DFT results

Compound, Space group, System, Functional, Remark, Result
cubic W (tungsten), "Pm3̄n, no. 223", "[100](011) slip, interplanar spacing 0.89 Å at the slip plane", r2SCAN, not checked against measurements, "unstable SFE with both in-plane and out-of-plane relaxation 2599 mJ/m²; normalized displacement at the GSFE curve maximum, with sideways relaxation also allowed 0.38"
Si, P63/mmc, "slip by 1/3[-12-10] on (10-10), between atomic planes 2.21 Å apart", LDA on r²SCAN geometries, not checked against measurements, unstable stacking fault energy γ_usf with relaxation only normal to the slip plane 1526 mJ/m²
cubic CaF₂ (calcium fluoride), "Fm3̄m, no. 225", "slip by 1/2[11̄0] on the (110) plane, interplanar spacing 1.92 Å at the slip plane", HSE06 on r²SCAN geometries, not checked against measurements, unstable SFE with both in-plane and out-of-plane relaxation 1273 mJ/m²
hexagonal AlN (aluminum nitride), "P6₃mc, no. 186", "slip by 1/3[1̄21̄0] on the (101̄0) plane, slip plane in the smaller of the interplanar spacings, 0.90 Å", r2SCAN, not checked against measurements, "unstable SFE with both in-plane and out-of-plane relaxation 3831 mJ/m²; normalized displacement at the GSFE curve maximum, with sideways relaxation also allowed 0.5"
hexagonal WC (tungsten carbide), "P6̄m2, no. 187", [0001](011̄0) slip, r2SCAN, not checked against measurements, "unstable stacking fault energy γ_usf with relaxation only normal to the slip plane 3077 mJ/m²; normalized displacement at the GSFE curve maximum, with atoms relaxed only normal to the fault plane 0.5; theoretical shear strength from the maximum slope of the γ-surface slip path, with relaxation only perpendicular to the slip plane 39.07 GPa"
cubic Ge (germanium), "Fd3̄m, no. 227", "slip by 1/6[112̄] on the (111) plane, glide set, n = 2×10²⁰ cm⁻³", r2SCAN, not checked against measurements, "unstable stacking fault energy γ_usf with relaxation only normal to the slip plane 1685 mJ/m²; normalized displacement at the GSFE curve maximum, with atoms relaxed only normal to the fault plane 0.5; theoretical shear strength from the maximum slope of the γ-surface slip path, with relaxation only perpendicular to the slip plane 23.90 GPa; GSFE at full slip (normal relaxation only) 77.6 mJ/m²"
hexagonal Ru (ruthenium metal), "P6₃/mmc, no. 194", slip by 1/3[1̄21̄0] on the (101̄0) plane, RPBE on r²SCAN geometries, not checked against measurements, unstable SFE with both in-plane and out-of-plane relaxation 1068 mJ/m²
orthorhombic HfSi₂ (hafnium disilicide), "Cmcm, no. 63", "[100](001) slip, slip cut through an interlayer gap of 1.82 Å, lattice constants b > a > c", RPBE on r²SCAN geometries, not checked against measurements, unstable stacking fault energy γ_usf with relaxation only normal to the slip plane 1653 mJ/m²
SiC, P63mc, "slip by 1/3[-1100] on (0001), 4H polytype, in the glide set, with 10×10²⁰ free holes per cm³", PBEsol on r²SCAN geometries, not checked against measurements, unstable stacking fault energy γ_usf with relaxation only normal to the slip plane 2519 mJ/m²; GSFE at full slip (normal relaxation only) 15.5 mJ/m²
hexagonal CdS (cadmium sulphide), "P6₃mc, no. 186", "slip by 1/3[1̄1̄23] on the (112̄2) plane, interplanar spacing 1.34 Å at the slip plane", LDA on r²SCAN geometries, not checked against measurements, unstable SFE with both in-plane and out-of-plane relaxation 997 mJ/m²
cubic TiN (titanium mononitride), "Fm3̄m, no. 225", slip by 1/6[1̄1̄2] on the (111) plane, RPBE on r²SCAN geometries, not checked against measurements, unstable stacking fault energy γ_usf with relaxation only normal to the slip plane 1452 mJ/m²; GSFE at full slip (normal relaxation only) 950 mJ/m²
cubic Ag (elemental silver), "Fm3̄m, no. 225", "slip by 1/6[112̄] on the (111) plane, εzz = +3% (z ∥ plane normal), enthalpy at the corresponding fixed σzz", PBEsol on r²SCAN geometries, not checked against measurements, unstable stacking fault energy γ_usf with relaxation only normal to the slip plane 92.8 mJ/m²; GSFE at full slip (normal relaxation only) 17.3 mJ/m²
hexagonal Sc (scandium), "P6₃/mmc, no. 194", slip by 1/3[1̄1̄23] on the (112̄2) plane, LDA on r²SCAN geometries, not checked against measurements, unstable SFE with both in-plane and out-of-plane relaxation 677 mJ/m²
C, Fd-3m, "slip by 1/2[1-10] on (111), in the shuffle set, under 3% compressive strain along the plane's normal, counting the work against that constant stress", LDA on r²SCAN geometries, not checked against measurements, unstable stacking fault energy γ_usf with relaxation only normal to the slip plane 11080 mJ/m²
orthorhombic TiSi₂ (titanium disilicide), "Fddd, no. 70", "slip by 1/2[11̄0] on the (001) plane, spacing of the two atomic layers either side of the cut: 2.13 Å, lattice constants in the order b < a < c", r2SCAN, not checked against measurements, "unstable stacking fault energy γ_usf with relaxation only normal to the slip plane 1458 mJ/m²; normalized displacement at the GSFE curve maximum, with atoms relaxed only normal to the fault plane 0.25; theoretical shear strength from the maximum slope of the γ-surface slip path, with relaxation only perpendicular to the slip plane 19.42 GPa"
cubic PbSe (lead(II) selenide), "Fm3̄m, no. 225", slip by 1/2[11̄0] on the (110) plane, PBEsol on r²SCAN geometries, "not checked against measurements; the crystal is soft or unstable, so it depends on the cell's height", unstable stacking fault energy γ_usf with relaxation only normal to the slip plane 403 mJ/m²